DFT results

[GGA-PBE] Er2V3Sn5 [Cmc21]: a = 4.344 Å, b-axis length = 27.22 Å, cell parameter along the c axis = 7.622 Å
[PBE+D3(BJ)] PbGeCS [P3m1], -1.5% equibiaxial strain in (0001): a = 3.345 Å, cell parameter along the c axis = 8.074 Å, ρ = 6.875 g/cm3, avg. NN distance rNN = 2.282 Å, min. Pb–1NN distance = 2.633 Å, longest Pb–neighbour distance in the first coordination sphere = 2.633 Å
[GGA-PBEsol] LiRhPtBi [F-43m], at 3 GPa: a = 6.344 Å, ρ = 13.37 g/cm3, avg. NN distance rNN = 2.747 Å, min. Li–1NN distance = 2.747 Å, longest Li–neighbour distance in the first coordination sphere = 2.747 Å, ΔV/V = -2.172 %
[r²SCAN] Ti2SiGe [Immm]: a = 3.650 Å, b-axis length = 4.424 Å, cell parameter along the c axis = 7.551 Å, ρ = 5.349 g/cm3, avg. NN distance rNN = 2.615 Å
[GGA-PBEsol] Au2CuSn3 [P63/mcm], +3% equibiaxial strain in (0001): a = 7.587 Å, cell parameter along the c axis = 5.308 Å, ρ = 10.21 g/cm3, avg. NN distance rNN = 2.690 Å, lattice strain perpendicular to the (0001) planes = -1.572 %
[GGA-PBEsol] wurtzite ZnS [P63mc], +2.25% uniaxial strain along [0001]: a = 3.763 Å, cell parameter along the c axis = 6.351 Å, ρ = 4.154 g/cm3, avg. NN distance rNN = 2.326 Å, min. Zn–1NN distance = 2.326 Å, longest Zn–neighbour distance in the first coordination sphere = 2.346 Å; vs measured: unstrained ZnS (hexagonal, P63mc): a = 3.814, c = 6.258 Å; unstrained ZnS (wurtzite 2H, P63mc): density = 4.09 g/cm³ (X-ray density)
[rev-vdW-DF2] CdSiSe2 [P-6m2]: a = 4.330 Å, cell parameter along the c axis = 12.51 Å, ρ = 4.880 g/cm3, avg. NN distance rNN = 2.539 Å
[r²SCAN] Ta5NbN3 [Cm], -2% biaxial strain in the (001) plane: a = 5.182 Å, b-axis length = 8.992 Å, cell parameter along the c axis = 5.028 Å, ρ = 14.74 g/cm3, avg. NN distance rNN = 2.132 Å, min. N–1NN distance = 2.125 Å
[GGA-PBEsol] V2O5 [I4/mmm]: a = 4.934 Å, cell parameter along the c axis = 8.749 Å, ρ = 2.836 g/cm3, avg. NN distance rNN = 1.776 Å, min. V–1NN distance = 1.745 Å, longest V–neighbour distance in the first coordination sphere = 1.800 Å; vs measured: V2O5 (orthorhombic, Pmmn): density = 3.35 g/cm³
[GGA-PBE] Ge2SSe3 [C2], +2% biaxial strain in the (100) plane: a = 11.00 Å, b-axis length = 6.189 Å, cell parameter along the c axis = 6.064 Å, ρ = 3.930 g/cm3, avg. NN distance rNN = 2.331 Å, min. Ge–1NN distance = 2.263 Å
[GGA-PBE] ordered Ta0.25Nb0.75C [P-6m2]: a = 3.706 Å, cell parameter along the c axis = 8.873 Å, ρ = 7.987 g/cm3, avg. NN distance rNN = 2.140 Å, min. Ta–1NN distance = 2.140 Å, longest Ta–neighbour distance in the first coordination sphere = 2.210 Å
[GGA-PBE] GeSiN2O [Cc], +1% equibiaxial strain in (100): a = 9.173 Å, b-axis length = 5.745 Å, cell parameter along the c axis = 5.080 Å, ρ = 3.591 g/cm3, avg. NN distance rNN = 1.709 Å, min. O–1NN distance = 1.637 Å
[GGA-PBEsol] GaAl2P3 [C222], -2% equibiaxial strain in (010): a = 5.352 Å, b-axis length = 16.70 Å, cell parameter along the c axis = 5.350 Å, ρ = 3.009 g/cm3, avg. NN distance rNN = 2.347 Å, min. Al–1NN distance = 2.348 Å
[PBE+U] Rb2VOF5 [Cmcm]: a = 8.820 Å, b-axis length = 8.925 Å, cell parameter along the c axis = 8.596 Å
[PBE+D3(BJ)] Ga6SeS5 [Cm], +1% biaxial strain in the (100) plane: a = 15.64 Å, b-axis length = 3.683 Å, cell parameter along the c axis = 11.56 Å, ρ = 4.037 g/cm3, avg. NN distance rNN = 2.371 Å, min. Ga–1NN distance = 2.351 Å
[GGA-PBE] FeSe, atomically thin sheet (remark: doubtful): a = 3.680 Å, avg. NN distance rNN = 2.304 Å, thickness excluding van der Waals radii = 2.773 Å
[GGA-PBE] NaCl-type CdSe, ε_[111] = +3.6%, uniaxial: a = 5.771 Å, ρ = 6.623 g/cm3, avg. NN distance rNN = 2.886 Å, min. Se–1NN distance = 2.886 Å, longest Se–neighbour distance in the first coordination sphere = 2.886 Å, average transverse strain = -1.096 %; vs measured: unstrained CdSe (cadmoselite, wurtzite type, P63mc): density = 5.66 g/cm³ (X-ray density)
[rev-vdW-DF2] PbSnCTe [R3m]: a = 3.519 Å, cell parameter along the c axis = 28.10 Å, ρ = 7.696 g/cm3, avg. NN distance rNN = 2.399 Å, min. Pb–1NN distance = 2.407 Å, longest Pb–neighbour distance in the first coordination sphere = 2.407 Å
[GGA-PBEsol] CdZnV2S7 [C2]: a = 7.046 Å, b-axis length = 11.64 Å, cell parameter along the c axis = 6.146 Å, ρ = 3.381 g/cm3, avg. NN distance rNN = 2.184 Å, conventional unit cell angle β = 100.8 deg
[PBE+U] Eu3Ni7BC [P63/mmc]: a = 5.232 Å, cell parameter along the c axis = 14.31 Å
[GGA-PBE] AuCuIn [P3m1]: a = 4.483 Å, ρ = 11.51 g/cm3, avg. NN distance rNN = 2.719 Å
[GGA-PBEsol] ordered GeS0.5Te0.5 [Pm]: a = 4.176 Å, b-axis length = 3.964 Å, cell parameter along the c axis = 5.820 Å, ρ = 5.268 g/cm3, avg. NN distance rNN = 2.559 Å, conventional unit cell angle β = 93.78 deg
[GGA-PBEsol] In4N3As [Pmm2]: a = 3.655 Å, b-axis length = 7.523 Å, cell parameter along the c axis = 5.244 Å, ρ = 6.636 g/cm3, avg. NN distance rNN = 2.227 Å, min. In–1NN distance = 2.158 Å
[GGA-PBEsol] InGa3Al2N6 [P3m1]: a = 3.210 Å, cell parameter along the c axis = 15.74 Å, ρ = 5.461 g/cm3, avg. NN distance rNN = 1.937 Å, min. In–1NN distance = 2.068 Å, longest In–neighbour distance in the first coordination sphere = 2.173 Å